DFT results

## Mn2Y3Ge7 (space group P2/m), neutral Ge(Mn) center, supercell size: 24 atoms
LDA results
density of states within about 0.4 eV of the Fermi level: 0.589 states/eV per atom

## PbS (space group P63/mmc), Sn substituting for Pb, 1 in 18
r²SCAN results
calculated gap between filled and empty levels: 0.137 eV

## CuCo4, (110)-oriented slab, roughly 12 Å in thickness, a {210} face of the cubic parent, outermost cobalt substituted with ruthenium
PBEsol results
density of states within about 0.2 eV of the Fermi level: 1.009 states/eV per atom
spin polarisation near the Fermi level: -38.80 %
largest spin moment on one atom: 1.695 μB

## HfCa2O4 (space group Pbam), (100)-oriented surface, 5.7 Å slab
PBEsol results
electron affinity: 3.09 eV

## Li4OBr2 (space group I4/mmm), (100)-oriented surface, 9.7 Å slab
HSE06 results
electron affinity: 1.53 eV

## Fe2UP2 (space group P4/nmm), Mn(Fe) center (4-fold site), 25% Mn doping
HSE06 results
remark: doubtful: the average over energy may be far from the value at the Fermi level itself, and can even change the other way
density of states within about 0.4 eV of the Fermi level: 0.240 states/eV per atom

## Cs2In2As2S, (110) film, about 12 Å thick (on the ordered crystal's own axes), with Rb for the outermost Cs
HSE12 results
calculated smallest direct gap: 2.049 eV

## Zn2HgCdTe3Se (space group Pm)
HSE12 results
calculated band gap: 1.58 eV